DFT results

According to r2SCAN with HSE06 band edges, CuZn deposited on α-Ga₂O₃(0001) (remark: this method failed its lab check) has a φBn of 0.96 eV and a φBp of 3.67 eV. According to r2SCAN+rVV10 with HSE06 band edges, the C(111) (diamond type)/Zn(0001) interface has a φBn of 3.79 eV. According to r2SCAN with HSE06 band edges, Be deposited on InGaAs₂(110) (remark: this method failed a lab check: a barrier's change between two contacts on one III–V crystal; this method failed a lab check: a barrier's change between two nitrides or other such compounds on Si or Ge) has a φBn of -0.39 eV and a φBp of 0.91 eV. According to r2SCAN with HSE06 band edges, Ir₂Si deposited on AlGaN₂(101̄0) (remark: this method failed its lab check) has a φBn of 2.15 eV and a φBp of 2.03 eV. According to r2SCAN with HSE06 band edges, VNi₂ deposited on α-Ga₂O₃(0001) (remark: this method failed its lab check) has a φBn of 0.39 eV and a φBp of 4.24 eV. According to r2SCAN+rVV10 with HSE06 band edges, P63/mcm Y5Ge3(10-10) on F-43m BN(110) (remark: this method failed a lab check: a barrier's change between two metals on one substrate) has a φBn of 2.19 eV and a φBp of 3.61 eV. According to r2SCAN with HSE06 band edges, Zr₂Pd deposited on InAlAs₂(110) (remark: this method failed its lab check) has a φBn of 0.29 eV and a φBp of 1.07 eV. According to r2SCAN with hybrid band edges, a-Si₀.₈Hf₀.₂O₁.₇₁N₀.₁₉/GaN (remark: a learned potential made the glass; this method failed a lab check: barrier for electrons) has a conduction band discontinuity (insulator minus the semiconductor) of 3.269 eV. At the r2SCAN with HSE06 band edges level, Er deposited on 4H-SiC(0001) (remark: this method failed its lab check; 4f levels left out) shows a φBn of 0.96 eV and a φBp of 2.18 eV. Measurements on Er on SiC (6H) find a Schottky barrier for electrons of 1.2 eV (single crystal, (0001) face, 298 K, n-type, Si-face, XPS). At the r²SCAN level, interfacial Cl interstitial, NiSi(101) on Si(111) (impurity sheet density 1.95×10¹⁴ cm⁻²) (remark: another sort of site lies lower; a lone dopant may differ; an idealized interface; this method failed its lab check) shows an n-type Schottky barrier height of 0.60 eV and a Schottky barrier height for holes of 0.18 eV. At the r2SCAN with hybrid band edges level, a-Mg₀.₈Hf₀.₂O₁.₂/Si (remark: a learned potential made the glass; this method failed its lab check) shows a conduction band discontinuity (insulator minus the semiconductor) of 1.344 eV and a valence band discontinuity (barrier for holes from the semiconductor into the insulator) of 3.477 eV. At the r2SCAN+rVV10 with HSE06 band edges level, tetragonal InGaSb₂(100) [zincblende (110)] with a cubic LaCd(110) overlayer (remark: this method failed a lab check: a barrier's change between two metals on one substrate) shows a φBn of -0.18 eV and a φBp of 0.30 eV. According to r2SCAN with HSE06 band edges, La₂Sn₅ deposited on SiGe(110) (remark: this method failed its lab check) has a φBn of 0.83 eV and a φBp of 0.21 eV. According to r2SCAN+rVV10 with HSE06 band edges, P63/mmc V2AlC(0001) on R-3m CuRhO2(11-20) (remark: this method failed a lab check: a barrier's change between two metals on one substrate) has a φBn of 1.18 eV and a φBp of 1.11 eV. According to r2SCAN with HSE06 band edges, Tl deposited on β-Ga₂O₃(100) (remark: this method failed its lab check) has a φBn of 0.28 eV and a φBp of 3.91 eV. At the r2SCAN+rVV10 with HSE06 band edges level, P-6m2 TaN(11-20) on P4/mmm TlAlF4(001) (remark: this method failed a lab check: a barrier's change between two metals on one substrate) shows a φBn of 1.40 eV and a φBp of 3.86 eV. According to r2SCAN+rVV10 with HSE06 band edges, Fm-3m Cu(110) on Fm-3m ZrO2(110) (remark: this method failed a lab check: a barrier's change between two metals on one substrate) has a φBn of 1.21 eV and a φBp of 3.78 eV. Experiment gives Cu on ZrO2 a Schottky barrier for electrons of 3.25 eV (ALD film on (100) Si, internal photoemission). According to r2SCAN with HSE06 band edges, AuGa deposited on ZnO(101̄0) (remark: this method failed its lab check) has a φBn of -0.08 eV and a φBp of 2.58 eV. According to r2SCAN+rVV10 with HSE06 band edges, tetragonal BaSe₃(100) with a tetragonal HfH₂(101) overlayer (remark: this method failed a lab check: a barrier's change between two metals on one substrate) has a φBn of 1.54 eV and a φBp of 0.31 eV. At the r2SCAN+rVV10 with HSE06 band edges level, cubic CrN(100) with an orthorhombic LaRh(001) overlayer (remark: this method failed a lab check: a barrier's change between two metals on one substrate) shows a φBn of 0.27 eV and a φBp of 1.35 eV. According to r2SCAN with HSE06 band edges, ScRh deposited on 3C-SiC(110) (remark: this method failed its lab check) has a φBn of -0.02 eV and a φBp of 2.24 eV. According to r2SCAN+rVV10 with HSE06 band edges, Pmmn RuB2(110) on Pnma Sb2S3(100) (remark: this method failed a lab check: a barrier's change between two metals on one substrate) has a φBn of 0.61 eV and a φBp of 1.17 eV. According to r2SCAN with hybrid band edges, a-Zn₀.₈Mg₀.₂O/GaN (remark: a learned potential made the glass; this method failed a lab check: barrier for electrons) has a conduction band discontinuity (insulator minus the semiconductor) of -0.431 eV. According to r2SCAN with HSE06 band edges, PdZn deposited on 4H-SiC(0001) (remark: this method failed its lab check) has a φBn of 1.70 eV and a φBp of 1.44 eV.